trigonal Br5Cd2ClFe (#156) by rev-vdW-DF2+U → density of electronic states g(E) within roughly 0.2 eV on either side of the Fermi level 0.326 states/eV per atom, spin polarization ratio near the Fermi energy -100 %, largest atomic spin magnetic moment 3.681 μB
monoclinic Se4SnZr (#12), +2% uniaxial strain along [001] by LDA → density of electronic states g(E) within roughly 0.2 eV on either side of the Fermi level 0.303 states/eV per atom, energy relative to the unstrained structure 2.095 meV per atom, uniaxial stress σ (positive in tension) 1.301 GPa
monoclinic Mo3N4Ti (#10) by r2SCAN → density of electronic states g(E) within roughly 0.2 eV on either side of the Fermi level 0.420 states/eV per atom
Sc4IrPtGa2 (R-3m), -1.6% biaxial strain in the (0001) plane by AM05 → density of electronic states g(E) within roughly 0.2 eV on either side of the Fermi level 0.500 states/eV per atom
trigonal AuBiS2 (#156), at 6 GPa by PBEsol → density of electronic states g(E) within roughly 0.2 eV on either side of the Fermi level 0.294 states/eV per atom, mean Fermi velocity ⟨vF⟩ 4.411 10⁵ m/s
hexagonal MoN2O2Sc2 (#187) by LDA → density of electronic states g(E) within roughly 0.2 eV on either side of the Fermi level 0.429 states/eV per atom
IrCuAl6 (P-6m2), at 10 GPa by PBE → density of electronic states g(E) within roughly 0.2 eV on either side of the Fermi level 0.312 states/eV per atom
Fe6PtPd (P4/mmm), +3.6% shear strain between [100] and [001] by PBEsol → density of electronic states g(E) within roughly 0.2 eV on either side of the Fermi level 1.131 states/eV per atom, spin polarization ratio near the Fermi energy -52.59 %, largest atomic spin magnetic moment 2.668 μB, energy relative to the unstrained structure 4.337 meV per atom, shearing stress 3.175 GPa
tetragonal NiSi (#123) by LDA → density of electronic states g(E) within roughly 0.2 eV on either side of the Fermi level 0.400 states/eV per atom
tetragonal CS2Ti2 (#139) by PBE (remark: doubtful) → density of electronic states g(E) within roughly 0.2 eV on either side of the Fermi level 0.250 states/eV per atom
elpasolite F6KRb2V, -1.2% uniaxial strain along [111] by PBE → density of electronic states g(E) within roughly 0.2 eV on either side of the Fermi level 0.755 states/eV per atom, spin polarization ratio near the Fermi energy 100 %, largest atomic spin magnetic moment 1.828 μB, energy relative to the unstrained structure 0.140 meV per atom, uniaxial stress σ (positive in tension) -0.258 GPa
trigonal Ge2Pb3Si (#156) by PBE+D3(BJ) → density of electronic states g(E) within roughly 0.2 eV on either side of the Fermi level 0.152 states/eV per atom
C40 Si2Ta by RPBE → density of electronic states g(E) within roughly 0.2 eV on either side of the Fermi level 0.363 states/eV per atom
orthorhombic C2Ge2Si3Ta (#35), at 5 GPa by PBE → density of electronic states g(E) within roughly 0.2 eV on either side of the Fermi level 0.316 states/eV per atom
monoclinic B2CoFe (#11), +3% uniaxial strain along [100] by PBEsol → density of electronic states g(E) within roughly 0.2 eV on either side of the Fermi level 0.644 states/eV per atom, spin polarization ratio near the Fermi energy -67.62 %, largest atomic spin magnetic moment 1.083 μB
cubic HgI (#216) by rev-vdW-DF2 → density of electronic states g(E) within roughly 0.2 eV on either side of the Fermi level 0.829 states/eV per atom, mean Fermi velocity ⟨vF⟩ 3.593 10⁵ m/s, relative energy vs. the I4/mmm polymorph 329.4 meV per atom
Nb (Im-3m) by vdW-DF-cx → density of electronic states g(E) within roughly 0.2 eV on either side of the Fermi level 1.484 states/eV per atom, mean Fermi velocity ⟨vF⟩ 5.720 10⁵ m/s
V4CN3 (Pm-3m) by LDA → density of electronic states g(E) within roughly 0.2 eV on either side of the Fermi level 0.772 states/eV per atom
trigonal C3Ta2Ti (#164), -2.4% uniaxial strain along [0001] by rev-vdW-DF2 → density of electronic states g(E) within roughly 0.2 eV on either side of the Fermi level 0.315 states/eV per atom
MoZrN2 (P-6m2), on the lattice of HfZrN2 by WC → density of electronic states g(E) within roughly 0.2 eV on either side of the Fermi level 0.722 states/eV per atom, mean Fermi velocity ⟨vF⟩ 3.079 10⁵ m/s
monoclinic MoS3Ti (#11) by rSCAN → density of electronic states g(E) within roughly 0.2 eV on either side of the Fermi level 0.364 states/eV per atom
orthorhombic AlCoNiTi (#47) by revPBE → density of electronic states g(E) within roughly 0.2 eV on either side of the Fermi level 0.887 states/eV per atom, mean Fermi velocity ⟨vF⟩ 3.031 10⁵ m/s
In4N3As (Amm2), +1% biaxial strain in the (010) plane by LDA → density of electronic states g(E) within roughly 0.2 eV on either side of the Fermi level 0.115 states/eV per atom, energy relative to the unstrained structure 1.916 meV per atom, average in-plane stress (σxx + σyy)/2 (tensile > 0) 1.700 GPa
monoclinic In5Sn (#12), +1.5% biaxial strain in the (010) plane by PBEsol → density of electronic states g(E) within roughly 0.2 eV on either side of the Fermi level 0.485 states/eV per atom, energy relative to the unstrained structure 1.615 meV per atom, average in-plane stress (σxx + σyy)/2 (tensile > 0) 0.451 GPa
cubic InLi3 (#225) by WC → density of electronic states g(E) within roughly 0.2 eV on either side of the Fermi level 0.392 states/eV per atom, mean Fermi velocity ⟨vF⟩ 8.536 10⁵ m/s
V3Re (P4/mmm), on the lattice of Mo3Re by rSCAN → density of electronic states g(E) within roughly 0.2 eV on either side of the Fermi level 1.304 states/eV per atom, mean Fermi velocity ⟨vF⟩ 3.294 10⁵ m/s
A15 Nb3Ge (Pm-3n), +1% biaxial strain in the (110) plane by LDA → density of electronic states g(E) within roughly 0.2 eV on either side of the Fermi level 1.266 states/eV per atom, energy relative to the unstrained structure 2.038 meV per atom, average in-plane stress (σxx + σyy)/2 (tensile > 0) 2.533 GPa
cubic C4V3W (#221) by rSCAN → density of electronic states g(E) within roughly 0.2 eV on either side of the Fermi level 0.522 states/eV per atom
hcp Os by LDA → density of electronic states g(E) within roughly 0.2 eV on either side of the Fermi level 0.568 states/eV per atom, mean Fermi velocity ⟨vF⟩ 8.092 10⁵ m/s
α-Al, at 16 GPa by PBE → density of electronic states g(E) within roughly 0.2 eV on either side of the Fermi level 0.338 states/eV per atom, mean Fermi velocity ⟨vF⟩ 14.78 10⁵ m/s
monoclinic MoNb2W2 (#8), -1.5% biaxial strain in the (001) plane by TPSS → density of electronic states g(E) within roughly 0.2 eV on either side of the Fermi level 0.513 states/eV per atom
Ta2Nb2TiN5 (C2/m) by PBEsol → density of electronic states g(E) within roughly 0.2 eV on either side of the Fermi level 0.402 states/eV per atom